HSEsol predicts that Sr3CdIrO6 (R-3c) has a largest spin moment on one atom of 0.456 μB.

SevenNet-l3i5 (machine-learned potential) predicts that NbTaK2O6 (P4/mmm, tetragonal) has an elastic constant C44 of 82.77 GPa, a Poisson's ratio (Hill average) of 0.249, a longitudinal speed of sound in a polycrystal of 7.588 km/s, a transverse speed of sound in a polycrystal of 4.388 km/s and an elastic Debye temperature of 613.2 K.

GLLB-SC predicts that Ga3InSe3S (P3m1, trigonal) (under 1.5 GPa pressure) has a mean electron effective mass of 0.17 m_e.

LDA gives Pt3PdGeSi3 (Pm) (-1% uniaxial strain along [100]) a volume of 15 Å³/atom.

revTPSS gives Sn3HfO6 (P4/mmm, tetragonal) (under 4 GPa pressure) a calculated band gap of 1.8 eV.

GGA-PBE gives Zn4MnS5 (P3m1, trigonal) a volume of 21 Å³/atom.

GGA-PBE predicts that Ge11Si (Cm, monoclinic) has a volume of 24 Å³/atom.

LAK predicts that Zr2SeTe3 (P3m1, trigonal) has a calculated band gap of 0.0 eV.